* hydroxylated monoclinic ZrO2(-111), with 4.5 bridging OH per nm², surface O atom (bonded to 3 Zr, and to Hf of the adsorbate; 1.0 Å below the adsorbate-free surface's top heavy atom) beside the adsorbed product of the step O-Hf(NEtMe)3* + H2O → O-Hf(NEtMe)2(OH)* + HNEtMe (earlier: Hf(NEtMe)4 binds at O-H and loses NEtMe as HNEtMe), coverage 0.75 per nm²: HSE06 ΔSCF on r2SCAN+rVV10 geometries (remark: its lab check passed, but had no case like this; the product may have lower forms) E_B(O 1s) (adsorbate-free surface E_vac = 0, calibrated to one experimental line) 534.63 eV, O 1s binding energy shift relative to the substrate peak 0.00 eV
* α-cristobalite SiO₂(101) slab with single (Q3) silanols at a coverage of 4.9 nm⁻², O atom (in C4H10GaO3; bonded to 2 O) of the adsorbed product of the step O-GaEt2* + O3 → O-GaEt(OOOEt)* (earlier: GaEt3 binds at O-H and loses Et as C2H6), coverage 0.61 per nm²: HSE06 ΔSCF on r2SCAN+rVV10 geometries (remark: its lab check passed, but had no case like this; the product may have lower forms; less sure, as electrons probably drifted into a level that the hole pulls down) E_B(O 1s) (adsorbate-free surface E_vac = 0, calibrated to one experimental line) 540.02 eV, O 1s binding energy shift relative to the substrate peak 2.07 eV
* fluorinated anatase TiO2(101), with 5.2 terminal F and 5.2 bridging F per nm², surface O atom (bonded to 2 Ti; 3.5 Å below the adsorbate-free surface's top heavy atom) beside intact adsorbed acetylacetone (enol), coverage 0.86 per nm²: PBEsol ΔSCF on r2SCAN+rVV10 geometries (remark: its lab check passed, but had no case like this; a bond of the surface opens) E_B(O 1s) (adsorbate-free surface E_vac = 0, calibrated to one experimental line) 536.95 eV, O 1s binding energy shift relative to the substrate peak -0.31 eV
* amorphous Al₂O₃ sandwiched between TaN(001) electrodes, O atom (bonded to 2 Al at 1.70 to 1.74 Å with an angle of 126°; 4.0 Å into the amorphous Al2O3 from the electrode's outer plane) in a stack: r2SCAN ΔSCF (remark: atoms' shifts narrowly missed their lab check; one small model of the interface; the stack has a lower, rebuilt form; the oxide's binding energies are probably too high) Fermi-level-referenced O 1s binding energy (calibrated with one measured line) 531.83 eV